Calculated properties

| Formula | Space group | Theory | Remark | Result |
|---|---|---|---|---|
| Rb4AuH3 | No. 47 | r2SCAN+rVV10 | - | ⟨V_Bader⟩(Rb) 31.9 Å^3; ⟨V_Bader⟩(Au) 46.8 Å^3; ⟨V_Bader⟩(H) 24.0 Å^3 |
| C14H9BrN4O | No. 12 | HSE06 | - | computed electronic band gap 3.6 eV |
| La3CuZn2 | Cmmm | r2SCAN | - | position of the reflectivity dip 650 nm; dip reflectivity R_dip 57 % |
| Ni2FeSnO6 | No. 146 | r2SCAN+U | - | G 73.2 GPa; Young's modulus 195 GPa; transverse contraction ratio 0.33; density 6.23 g cm⁻³; B 194 GPa; elastic anisotropy index Aᵁ 0.03 |
| Mg5In8Sn | No. 82 | r2SCAN | - | density of states at the Fermi energy including spin-orbit interaction 0.36 per eV per atom |
| Mg2Rh5InB2 | No. 127 | r2SCAN | - | boron 2p occupation number per atom 2.4; barycentre of the filled part of the B 2p band referenced to the Fermi energy -4.56 eV |
| BiIn2CrO6 | R3 | HSE06 | - | size of the largest magnetic moment inside any chromium atomic sphere 2.50 μ_B |
| CsAg2F6 | No. 148 | r2SCAN | - | m_n* parallel to the (001) plane 13 mₑ; c-axis electron effective mass 1.4 mₑ |
| PuBO3 | No. 11 | r2SCAN | - | electron effective mass m_n* (density of states) 3.7 mₑ; conduction band effective density of states N_c at 300 K 1.8e+20 per cm³; gap to the next-higher conduction band in the same spin channel 0.27 eV; absolute energy difference between the majority- and minority-spin conduction band edges 1.36 eV; effective mass (holes) 20 mₑ; hole DOS effective mass 18 mₑ |
| K2PbS2 | No. 14 | r2SCAN+rVV10 | - | valence-band separation E_v1 − E_v2 0.36 eV |
| La2RuPt3Al4 | No. 115 | r2SCAN | - | hyperbolic spectral bandwidth Δ(ħω) 0.00 eV; average imaginary part of the interband relative permittivity (800–2500 nm) 36 |
| perovskite Mn2FeSbO6 | - | r2SCAN+U | - | principal EFG component V_zz at the Sb site 2.22 ×10²¹ V/m²; antimony electric field gradient (EFG) asymmetry parameter 0.50; Sb quadrupolar coupling constant C_Q (absolute value) 29.2 MHz; highest Sb NQR frequency 8.39 MHz |
| RbBa2(N3)5 | No. 13 | r2SCAN shifted to the HSE06 gap | - | direct-transition absorption onset at α = 1 × 10⁴ cm⁻¹ 5.30 eV; computed absorption edge offset above E_g 0.20 eV; direct-transition absorption onset at α = 10 × 10⁴ cm⁻¹ 5.60 eV; α at 589 nm (direct transitions only) 0.00 per μm; η_max of an ideal 0.5 μm thick solar cell (direct transitions only) 0.0 % |
| K3NdP2S8 | No. 14 | r2SCAN+rVV10 | - | density 2.67 g cm⁻³ |
| NiAuZn4 | No. 12 | r2SCAN | - | Re ε_r at 633 nm wavelength -4.3; imaginary part of the relative permittivity at 633 nm 18 |
| Na3LiNiTeO6 | No. 5 | r2SCAN+U | - | average electron effective mass 0.48 mₑ |
| CoRh4Zn2Sn | No. 123 | r2SCAN | - | Co 3d PDOS at E_F (states/eV/Co atom) 0.47; Rh 4d PDOS at E_F (states/eV/Rh atom) 0.32; Zn 3d PDOS at E_F (states/eV/Zn atom) 0.008; Sn 5s PDOS at E_F (states/eV/Sn atom) 0.025; Sn 5p PDOS at E_F (states/eV/Sn atom) 0.096 |
| CsNa2Cu3As2 | No. 166 | r2SCAN | - | valence-band separation E_v1 − E_v2 0.00 eV |
| Ba4CaLa3Te8 | No. 166 | r2SCAN+rVV10 | - | Ba 5d PDOS at E_F (states/eV/Ba atom) 0.53; Ca 3d PDOS at E_F (states/eV/Ca atom) 0.23; La 5d PDOS at E_F (states/eV/La atom) 1.05; La 4f PDOS at E_F (states/eV/La atom) 0.16; Te 5s PDOS at E_F (states/eV/Te atom) 0.002; Te 5p PDOS at E_F (states/eV/Te atom) 0.051 |
| ordered Mg0.5Hg0.5Te | No. 31 | r2SCAN+rVV10 shifted to the HSE06 gap | - | a-axis refractive index at 589 nm 3.55; b-axis refractive index at 589 nm 3.15; refractive index n in the crystallographic c direction at λ = 589 nm 3.19 |
| PrMo6S8 | No. 148 | r2SCAN | metallic, and in good metals electrons carry most of the heat | B/G 1.90; longitudinal wave speed c_L 5.19 km/s; transverse acoustic velocity 2.89 km/s; mean sound speed 3.21 km/s; Debye temperature θ_D 361 K; glass limit of κ_lat 0.87 W/m·K |
| C16H6O8Pb2 | No. 12 | r2SCAN+rVV10 shifted to the HSE06 gap | - | refractive index extrapolated to infinite wavelength 2.00; optical permittivity ε_opt 4.00; 589 nm refractive index 2.09; birefringence Δn at long wavelengths 0.468; birefringence Δn at 589 nm 0.568; Abbe value 13 |
| Li2Au | No. 62 | r2SCAN | - | L* 85; color coordinate a* 4; color parameter b* 6; CIELAB chroma 8 |
| Zr4CuO2 | Cmcm | r2SCAN | - | O quadrupolar coupling constant C_Q (absolute value) 1.00 MHz; highest O NQR frequency 0.281 MHz |
| Mn3Ge | No. 223 | r2SCAN | - | imaginary part of the dielectric constant due to interband transitions at 0.5 eV 76; imaginary part of the dielectric constant due to interband transitions at 0.75 eV 60; imaginary part of the dielectric constant due to interband transitions at 1 eV 41; imaginary part of the dielectric constant due to interband transitions at 1.25 eV 30; imaginary part of the dielectric constant due to interband transitions at 1.5 eV 20; imaginary part of the dielectric constant due to interband transitions at 2 eV 16 |
| AgC6F5 | No. 63 | r2SCAN+rVV10 shifted to the HSE06 gap | - | refractive index extrapolated to infinite wavelength 1.81; optical permittivity ε_opt 3.28; 589 nm refractive index 1.87; birefringence Δn at long wavelengths 0.349; birefringence Δn at 589 nm 0.390; Abbe value 19 |
| Y3Mg7Pt4 | No. 12 | r2SCAN | - | Y 4d PDOS at E_F (states/eV/Y atom) 0.99; Pt 5d PDOS at E_F (states/eV/Pt atom) 0.17 |
| Cu3ZnMn4O12 | Im-3 | r2SCAN+U | - | E_f -1.5 eV per atom |
| Ba2PtGa3 | No. 69 | r2SCAN | - | gallium 4p occupation number per atom 2.5; barycentre of the filled part of the Ga 4p band referenced to the Fermi energy -2.23 eV |
| Y2Pd5Ga5 | Pmmm | r2SCAN | - | imaginary part of the dielectric constant due to interband transitions at 3 eV 10; imaginary part of the dielectric constant due to interband transitions at 5 eV 7.4 |
| ordered Hf0.8Ti0.2N | No. 166 | r2SCAN | metallic, and in good metals electrons carry most of the heat | B/G 1.62; longitudinal wave speed c_L 6.41 km/s; transverse acoustic velocity 3.72 km/s; mean sound speed 4.13 km/s; Debye temperature θ_D 550 K; glass limit of κ_lat 1.5 W/m·K |
| RbUSeS | No. 160 | r2SCAN+rVV10 | - | position of the reflectivity dip 620 nm; dip reflectivity R_dip 10 % |